formula, symmetry, experiment, functional, superconducting critical temperature T_c (anisotropic Migdal–Eliashberg) [K]
Ti3Al, P63/mmc, -, anisotropic Eliashberg theory in PBEsol, 0.0
CsCl-type ruthenium aluminide, -, -, anisotropic Eliashberg theory in PBEsol, 0.2
AcMg2, "P63/mmc, no. 194", -, anisotropic Eliashberg theory in PBEsol, 4.1
SrMg, "Pm-3m, no. 221", -, anisotropic Eliashberg theory in PBEsol, 0.0
DyRhBi, "F-43m, no. 216", -, anisotropic Eliashberg theory in PBEsol, 1.4
Sc2TlC, "R3m, no. 160", -, anisotropic Eliashberg theory in PBEsol, 0.8
Li3Pb, Fm-3m, -, anisotropic Eliashberg theory in PBEsol, 0.5
CaCu5-type LaCu5, P6/mmm, -, anisotropic Eliashberg theory in PBEsol, 0.5
Zr2Pd, "I4/mcm, no. 140", -, anisotropic Eliashberg theory in PBEsol, 5.6
NaZnSb (sodium zinc antimonide), "P4/nmm, no. 129", -, anisotropic Eliashberg theory in PBEsol, 1.9
Rh2ZrGa, "I4/mmm, no. 139", -, anisotropic Eliashberg theory in PBEsol, 0.0
Ac3Ir, P-3m1, -, anisotropic Eliashberg theory in PBEsol, 1.1
CaIr2Si2, I4/mmm, -, anisotropic Eliashberg theory in PBEsol, 0.0
Ti2Ag, "I4/mmm, no. 139", -, anisotropic Eliashberg theory in PBEsol, 0.0
RaPt, "P63/mmc, no. 194", -, anisotropic Eliashberg theory in PBEsol, 0.0
HfMoB2, "Amm2, no. 38", -, anisotropic Eliashberg theory in PBEsol, 0.0
ZrP (zirconium monophosphide), "Fm-3m, no. 225", -, anisotropic Eliashberg theory in PBEsol, 4.4
RaAg2, "P6/mmm, no. 191", -, anisotropic Eliashberg theory in PBEsol, 0.0
Ca2Rh3Ga, R-3m, -, anisotropic Eliashberg theory in PBEsol, 0.2
Nb2CN, "R-3m, no. 166", -, anisotropic Eliashberg theory in PBEsol, 8.6
YPt3Ge, "P4mm, no. 99", -, anisotropic Eliashberg theory in PBEsol, 0.0
NaBaAu4, "P6/mmm, no. 191", -, anisotropic Eliashberg theory in PBEsol, 0.0
Zr6PdSb2, P-62m, -, anisotropic Eliashberg theory in PBEsol, 0.2
CaPd2As2, "I4/mmm, no. 139", "superconducting temperature 1.27 K (ThCr2Si2 type, collapsed tetragonal)", anisotropic Eliashberg theory in PBEsol, 1.3